First-principles data

[r²SCAN+rVV10] ZnYCsSe3 (No. 63): theoretical density = 4.90 g/cc, signed distance to the hull of all other phases (positive above) = -27 meV/atom, cohesion energy = 4.15 eV atom⁻¹; vs experiment: density = 4.864 g/cm³ (orthorhombic, 153 K, calculated from lattice parameters, X-ray)
[r2SCAN] Pd2MgPr2 (No. 127): bulk modulus B = 70 GPa